Calculated properties

- monoclinic Ca2MnIrO6 (space group P21/c): r2SCAN+U bulk modulus B0 137 GPa
- monoclinic Ca2Rh2Al3 (space group C2/m): DFT (r2SCAN) distance between the nearest rhodium and aluminum atoms 2.51 angstrom, distance between the nearest calcium and rhodium atoms 2.94 angstrom
- tetragonal CoIr4Al5 (space group P4/mmm): DFT (r2SCAN) G-modulus 133 GPa, modulus of elasticity in tension 335 GPa, Poisson's ratio ν 0.26, mass per unit volume 12.3 g/cc, modulus of hydrostatic compression 233 GPa, AU 0.13
- Y3Ru2Hg (space group P4/mmm): DFT (r2SCAN) C_abs/V of a small sphere in water (400–700 nm) 19 μm²/μm³, C_abs/V of a small sphere in water (700–1350 nm) 6.9 μm²/μm³
- triclinic C24H22O12P4Rb2 (space group P-1): r2SCAN+rVV10 electron DOS effective mass 7.8 mₑ, conduction band effective density of states Nc at room temperature 5.5e+20 cm⁻³, CB1–CB2 separation 0.09 eV, valence-band hole effective mass 14 mₑ, valence band DOS mass 8.7 mₑ, effective density of states in the valence band at room temperature 6.5e+20 cm⁻³
- cubic PtIn6Si2O9 (space group Fm-3m): DFT (r2SCAN) rate of change of the band gap with pressure 40.7 meV/GPa, computed dE_g/d ln V -6.02 eV, computed change in the smallest direct energy gap per unit volumetric strain -6.10 eV, modulus of hydrostatic compression 148 GPa
- rhombohedral Au2ZnSb (space group R-3m): DFT (r2SCAN) DOS at EF with SOC 0.41 per eV per atom
- tetragonal BaPd4Zn8 (space group I4/mmm): DFT (r2SCAN) closest Zn–Zn contact distance 2.60 angstrom, distance between the nearest palladium and zinc atoms 2.62 angstrom, distance between the nearest barium and zinc atoms 3.16 angstrom
- orthorhombic V3WRu2 (space group Cmmm): DFT (r2SCAN) Re(ε) at 633 nm 5.6, dielectric loss factor ε″ at 633 nm wavelength 35
- monoclinic Sc2Cr2O7 (space group C2/m): r2SCAN+U electron effective mass along [010] 2.3 mₑ, conduction-band effective mass at 2° from the normal to the (001) plane 5.6 mₑ, conduction-band effective mass at 2° from the a axis 11 mₑ
- V2Ir3Ga (space group P4/mmm): DFT (r2SCAN) average volume per atom 13.8 Å³ per atom
- tetragonal Sr5Pt3 (space group P4/ncc): DFT (r2SCAN) average QTAIM atomic volume of Sr 21.9 Å^3, average QTAIM atomic volume of Pt 44.5 Å^3
- monoclinic Tl3Pb2BiSe6 (space group C2/m): r2SCAN+rVV10 reflectivity for light of wavelength 450 nm 48 %, reflectivity for light of wavelength 550 nm 43 %, reflectivity for light of wavelength 633 nm 35 %, reflectivity for light of wavelength 650 nm 34 %
- MgV4O10 (space group P-1): r2SCAN+U 3d orbital population per V atom (occupied states) 2.9, centre of gravity of the occupied V 3d states with respect to the top of the valence band -4.17 eV, 2p orbital population per O atom (occupied states) 4.8, centre of gravity of the occupied O 2p states with respect to the top of the valence band -3.79 eV
- tetragonal ScAg2Zn (space group I-4m2): DFT (r2SCAN) interband imaginary permittivity ε″ at 0.5 eV 56, interband imaginary permittivity ε″ at 0.75 eV 37, interband imaginary permittivity ε″ at 1 eV 34, interband imaginary permittivity ε″ at 1.25 eV 23, interband imaginary permittivity ε″ at 1.5 eV 16, interband imaginary permittivity ε″ at 2 eV 11
- ZrTaIr6 (space group P4/mmm), 193Ir Mössbauer spectrum: DFT (r2SCAN) mean IS (vs. metallic Ir) 0.55 mm/s
- BaMg2Pt2 (space group I4/mmm): DFT (r2SCAN) C_abs/V of a small sphere in water (400–700 nm) 21 μm²/μm³, C_abs/V of a small sphere in water (700–1350 nm) 8.3 μm²/μm³
- orthorhombic SiS2: r2SCAN+rVV10 shifted to the HSE06 gap index of refraction along a at a wavelength of 589 nm 2.06, refractive index along the b axis at 589 nm 2.06, refractive index at 589 nm for light polarized along c 2.27
- Mg3Ag2Zn2Ga4 (space group P-3m1): DFT (r2SCAN) average Mg Bader charge 1.57 e, average Ag Bader charge -0.93 e, average Zn Bader charge -0.65 e, average Ga Bader charge -0.38 e
- tetragonal Sc2CoZn (space group P4/mmm): DFT (r2SCAN) colour parameter L* 72, a* (CIELAB colour) -2, b* 2, C* value in CIELAB color space 3
- monoclinic Sr2CeBiO6 (space group P21/c): DFT (r2SCAN) wavelength at the reflectance minimum 560 nm, reflectivity at the bottom of the spectral dip 10 %
- monoclinic BaSr2PbI8 (space group P2/m): r2SCAN+rVV10 average volume per atom 47.1 Å³ per atom
- hexagonal YFe3Ge2 (space group P63/mmc): DFT (r2SCAN) Y 4d PDOS at EF (states/eV/Y atom) 0.55, Fe 3d PDOS at EF (states/eV/Fe atom) 0.70, Ge 4s PDOS at EF (states/eV/Ge atom) 0.024, Ge 4p PDOS at EF (states/eV/Ge atom) 0.24
- monoclinic Li3DyHo2Te6 (space group C2/m): r2SCAN+rVV10 me* 0.39 mₑ